First-principles data

orthorhombic Sc5Si2S3 (Pmmn, #59)
functional: DFT (r2SCAN)
magnetization M: 0.00 Bohr magnetons per atom

orthorhombic K3NaMg2Si2O8 (Pca2_1, #29), (012) facet
functional: r2SCAN+rVV10
surface energy: 0.93 J/m²